DFT results

Sn8GePb7 (P-4), -1.6% biaxial strain in the (110) plane
functional: DFT-PBEsol
density of states within about 0.4 eV of the Fermi energy: 0.200 states/eV per atom
mean in-plane normal stress in the tension-positive convention: -0.976 GPa

La2RhIn8 (P4/mmm)
functional: DFT-r2SCAN
density of states within about 0.4 eV of the Fermi energy: 0.395 states/eV per atom

TaAl2C2 (C2/m), C2/m order
functional: DFT-HSE06
density of states within about 0.4 eV of the Fermi energy: 0.236 states/eV per atom

Sn3CuO4 (P4mm), +2% biaxial strain in the (001) plane
functional: rev-vdW-DF2
density of states within about 0.4 eV of the Fermi energy: 0.278 states/eV per atom
E(ε) − E(0): 6.834 meV per atom
mean in-plane normal stress in the tension-positive convention: 3.338 GPa

SnCu2SiP4 (C2)
functional: DFT-PBEsol
remark: doubtful: the average over energy may be far from the value at the Fermi level itself, and can even change the other way
density of states within about 0.4 eV of the Fermi energy: 0.432 states/eV per atom

C2Cl4N3Bi (Cmcm)
functional: DFT-r2SCAN
density of states within about 0.4 eV of the Fermi energy: 0.480 states/eV per atom

PdCN2 (Cmcm), on the lattice of NiCN2
functional: DFT-PBEsol
remark: doubtful: a missing or small moment may come from starting with too little spin, or none
density of states within about 0.4 eV of the Fermi energy: 0.270 states/eV per atom

Ga2Sn7O6 (C2/m)
functional: DFT-r2SCAN
density of states within about 0.4 eV of the Fermi energy: 0.209 states/eV per atom

TaCu2 (Fmmm)
functional: DFT-r2SCAN
density of states within about 0.4 eV of the Fermi energy: 0.716 states/eV per atom

GaAl3In4Zr8 (I4/mmm)
functional: LAK
density of states within about 0.4 eV of the Fermi energy: 0.554 states/eV per atom

Al4Co5Ge (P4/mmm), spins ferromagnetic
functional: DFT-r2SCAN
density of states within about 0.4 eV of the Fermi energy: 0.354 states/eV per atom
spin polarization ratio near the Fermi energy: 41.26 %
maximum local spin moment: 0.773 μ_B

ZnCoIr2 (C2/m), spins parallel
functional: DFT-PBEsol
density of states within about 0.4 eV of the Fermi energy: 1.172 states/eV per atom
spin polarization ratio near the Fermi energy: -19.10 %
maximum local spin moment: 1.306 μ_B

TiSb4 (Ibam)
functional: DFT-r2SCAN
density of states within about 0.4 eV of the Fermi energy: 0.504 states/eV per atom

Sn5Ge10C (P3m1)
functional: DFT-r2SCAN
density of states within about 0.4 eV of the Fermi energy: 0.134 states/eV per atom

Ir4SiGe (Pmn2_1), on the lattice of Co4SiGe
functional: DFT-PBEsol
density of states within about 0.4 eV of the Fermi energy: 0.340 states/eV per atom
arithmetic mean of the Voigt and Reuss shear moduli: 297.4 GPa
Young's modulus (Voigt–Reuss–Hill average): 801.5 GPa
isotropic Poisson ratio (VRH): 0.348
aggregate compressional wave velocity V_P: 7.511 km/s
transverse acoustic velocity v_T in polycrystalline form: 3.631 km/s

C4H6Te4 (P2_1/c)
functional: mTASK
density of states within about 0.4 eV of the Fermi energy: 0.099 states/eV per atom